[r2SCAN] Ca₂Cu₂Ga [#71], (310) face: surface energy = 0.90 J/m²
[r2SCAN] CdBeO2 [I-42d]: energy of formation = -2.01 eV per atom
[G₀W₀@r2SCAN (with r2SCAN's spin-orbit coupling added)] Zn3SiAs2S2 [P-4m2]: theoretical least direct gap by G0W0 with spin-orbit coupling = 1.77 eV, theoretical excess of the least direct gap over the band gap by G0W0 with spin-orbit coupling = 0.00 eV
[HSE06] Hf₂ZrGeO₈ [#121]: theoretical least direct gap = 6.08 eV, theoretical band gap with spin-orbit coupling = 5.99 eV
[r2SCAN+rVV10] Be2SnSiP4 [I-4], interstitial H: volume that one added H atom takes up = 7.4 Å³, change of the cell's net moment with one H atom added = 0.00 μB
[r2SCAN] BaLaNd3Au4 [Pmmn], (001) surface: work function = 2.20 eV
[r2SCAN] Mo2CoAs3 [P63/mmc]: energy of formation = -0.26 eV per atom
[r2SCAN] Cd2Zn2PSeSBr [P21]: energy of formation = -0.68 eV per atom
[PBEsol] Lu₂O₂Te [#59]: energy of formation = -2.89 eV per atom
[r2SCAN+rVV10] MgZnGe₂Te₅ [#156]: density = 5.77 g/cm³, energy above competing phases = 157 meV/atom, cohesive energy = 2.89 eV/atom, states at Fermi level = 0.60 per eV per atom
[PBEsol] Rh₄Pd₃ [#166], (0001) face: work function = 5.14 eV
[r2SCAN] Ga₄SnO₇ [#31]: energy of formation = -1.88 eV per atom
[r2SCAN] ZrW₂B₃ [#63], (130) face: work function = 4.24 eV
[r2SCAN] W₅Ge₃ [#119]: energy of formation = 0.28 eV per atom
[r2SCAN, against HSE06's band edges] Ca3PbS4 [P21/m], P on S's site: dopant acceptor level above the valence-band top = 0.54 eV
[r2SCAN] orthorhombic LaRhO₃: net moment = 0.00 μB per atom